Crystal & Symmetry & Case & Functional & Magnetic moment of W [μB] \\
\hline
copper & Fm-3m, #225 & tungsten as a solute on the (111) face, unreconstructed (557) slab with close-packed, square-faceted steps and 12.4 Å terraces, W embedded in the outermost layer on central terrace Cu sites at 7.6 Å intervals parallel to the step & r2SCAN+rVV10 on rescaled PBEsol geometries & 0.4 \\